First-principles data

With r2SCAN+rVV10, we obtain for B1 BaO with 4 substitutional Ca on the Ba sublattice per 16-formula-unit supercell (one SQS realization, zero-stress geometry, s.g. P1, a ≤ b ≤ c in pseudocubic notation) (remark: not checked against measurements; includes local shifts around the defects) a mean polar displacement of Ba along a of 0.042 Å, a mean polar displacement of Ba along b of 0.054 Å and a mean polar displacement of Ba along c of 0.062 Å.